When the (11-20) surface of rhombohedral ordered Sn0.5Ge0.25Si0.25 (R3m, #160) (4.3 Å layer with hydrogen surface passivation) is calculated with hybrid DFT (HSE06), the IP is 5.32 eV. When the (100) surface of monoclinic Li4Mg (C2/m, #12) (20.5-Å-thick slab) is calculated with DFT-PBE, the average DOS within approximately ±0.2 eV of the Fermi level is 0.535 states/eV per atom. When a sheet of InGaSe2 (Pm) (2 layers) is calculated with PBE+D3(BJ), the cleaving energy is 0.32 J/m². When a neutral vacancy on the tungsten sublattice (next to 4 Mo, 4 Nb and 6 W) in rhombohedral Mo2Nb2W3 (R3m, #160) (28-atom supercell, referenced to the pure elements) is calculated with DFT-PBEsol, the energy of formation is 3.70 eV. We ran rev-vdW-DF2 on phosphorus on the tellurium site (site 1 of 2) in ε-GaTe (on 1 of 16 sublattice sites) (remark: doubtful) and found that its substitution energy E_sub is 0.59 eV. We ran DFT (r2SCAN) on CdTe and found that its calculated bandgap is 1.16 eV. Experiment gives it a band gap of 1.56 eV (0 K). When a neutral selenium-on-sulfur antisite in trigonal ordered HfS0.5Se1.5 (P3m1, #156) ((0001) biaxial strain ε = -2%, 24-atom cell, relative to the pure elements) is calculated with MS2 (remark: doubtful: it includes the strain energy of another functional's geometry), the energy of formation is 0.54 eV. When the (010) surface of monoclinic ordered Hf0.5Ti0.5Si (P2_1/m, #11) (7.4-Å-thick slab) is calculated with DFT-PBEsol, the mean nearest-neighbour (NN) spacing is 2.486 Å, the distance between the top and bottom atomic planes of the slab is 5.729 Å and the min. internuclear distance is 2.365 Å. We ran TPSS on tetragonal ordered CsBr0.5Cl0.5 (P4/mmm, #123) and found that its calculated bandgap is 4.87 eV. When the (010) surface of orthorhombic Nb2O8VW (Cmm2, #35) (3.4-Å-thick slab) is calculated with HSE03 (remark: not the ground state), the maximum local spin moment is 1.938 μ_B. We ran MACE-MPA-0 (machine-learned potential) on CsCl-type MgRh and found that its formation energy from the elements is -0.47 eV atom⁻¹. When a neutral aluminum-on-indium antisite in trigonal AlInN3Sc (P3m1, #156) (supercell of 24 atoms) is calculated with DFT-PBEsol, the calculated largest spacing between adjacent energy levels near the Fermi level is 1.562 eV and the calculated occupied-unoccupied gap is 1.562 eV. We ran DFT-PBE on tetragonal BrCs2I5Pb2 (I4/mmm, #139) and found that its formation energy from the elements is -1.18 eV atom⁻¹. We ran DFT-PBEsol on In6Ga4P6SbAs3 (Pm) (remark: doubtful: it includes the strain energy of another functional's geometry) and found that its formation energy from the elements is -0.20 eV atom⁻¹. When a neutral vacancy on the selenium sublattice in rhombohedral LuSe2Tl (R-3m, #166) (28-atom supercell, referenced to the pure elements) is calculated with DFT-PBEsol, the energy of formation is 3.63 eV. When the (001) surface of gamma-AlLiO2 (9.4-Å-thick slab) is calculated with HSE06@PBE, the calculated lowest direct band-gap energy E_dir is 5.454 eV. When the (10-10) surface of hexagonal Al5Mo (P6_322, #182) (12.8-Å-thick slab) is calculated with DFT-PBE, the average DOS within approximately ±0.2 eV of the Fermi level is 0.352 states/eV per atom. When a neutral vacancy on the tungsten sublattice in hexagonal Al5W (P6_322, #182) (supercell of 36 atoms) is calculated with revTPSS, the average DOS within approximately ±0.4 eV of the Fermi level is 0.267 states/eV per atom. We ran WC on HgBa2CoO4 (P4/mmm) and found that its calculated bandgap is 0.00 eV. When silver on the gold site (site 2 of 2) in orthorhombic Au3Cu3Sn2 (Amm2, #38) (dopant: Ag, 8.33%) is calculated with DFT-PBEsol, the average DOS within approximately ±0.4 eV of the Fermi level is 0.274 states/eV per atom. When the (111) surface of L12-ordered Au3Cu (9.2-Å-thick slab) is calculated with PW91, the average DOS within approximately ±0.2 eV of the Fermi level is 0.234 states/eV per atom. When the (11-20) surface of rhombohedral ordered CdS0.5Se0.5 (R3m, #160) (8.4-Å-thick slab) is calculated with DFT-PBE (remark: doubtful: it includes the strain energy of another functional's geometry), the E_surf is 0.28 J/m². We ran DFT-PBE on the (100) surface of Ga2AlP3 (Imm2) (5.8 Å film) (remark: doubtful: it includes the strain energy of another functional's geometry) and found that its E_surf is 0.88 J/m². When rhombohedral ordered Mg0.2Zn0.8S (R3m, #160) is calculated with DFT-PBE, the elastic stiffness coefficient c13 is 48.88 GPa, the elastic stiffness coefficient c33 is 131.9 GPa and the elastic stiffness coefficient c44 is 23.37 GPa.